Simulation summary

Zn6As3BrCl2 in P31m, (10-10) surface, 6.2 Å film by GGA-PBEsol -> γ_surf 0.22 J/m^2
CuCrAsBr (112̄0) surface in R3m, #160, 7.4 Å thin film by GGA-PBE -> γ_surf 0.07 J/m^2
CuSc (010) surface in Cmcm, #63, 4.9 Å thin film by GGA-PBEsol -> γ_surf 1.30 J/m^2
Cd2SSe in R3m, (11-20) surface, 4.3 Å film by PET-MAD-S 1.6 (machine-learned potential) -> γ_surf 0.34 J/m^2
La3Mg in Pm-3m, (111) surface, 11.6 Å film by MACE-MPA-0 (machine-learned potential) -> γ_surf 0.62 J/m^2
rock-salt PbSe (001) surface, 18.6 Å thin film by GGA-PBE -> γ_surf 0.16 J/m^2
HfNb3Ti2C6 in C2/m, (100) surface, 13.3 Å film by DFT-LDA (remark: doubtful: it includes the strain energy of another functional's geometry) -> γ_surf 2.03 J/m^2
Al₃BiAsSb (112̄0) surface in P3m1, #156, 6.4 Å thin film by r²SCAN -> γ_surf 0.60 J/m^2
Sn₂PbS₃ (101̄0) surface in P3̄m1, #164, 10.8 Å thin film by PET-MAD-S 1.6 (machine-learned potential) -> γ_surf 0.27 J/m^2
Ba₂Si (111) surface in Fm3̄m, #225, 9.3 Å thin film by GGA-PBE (remark: doubtful: it includes the strain energy of another functional's geometry) -> γ_surf 0.32 J/m^2
MoRu (112̄0) surface in P6̄m2, #187, 8.2 Å thin film by GGA-PBEsol -> γ_surf 2.97 J/m^2
InGaP2 in P3m1, (11-20) surface, 6.0 Å film by GGA-PBEsol -> γ_surf 0.69 J/m^2
H2Cd2O2BrCl in P3m1, (11-20) surface, 7.4 Å film by SevenNet-0+D3(BJ) (machine-learned potential) -> γ_surf 0.47 J/m^2
ε-CoSi (001) surface, 11.0 Å thin film by PET-OMat-S (machine-learned potential) -> γ_surf 1.88 J/m^2
NbW₂CrP₂ (110) surface in P4mm, #99, 9.0 Å thin film by r²SCAN (remark: doubtful) -> γ_surf 1.65 J/m^2
InGaAlP₃ (010) surface in Imm2, #44, 4.0 Å thin film by BLYP+D3 (remark: doubtful: it includes the strain energy of another functional's geometry) -> γ_surf 0.81 J/m^2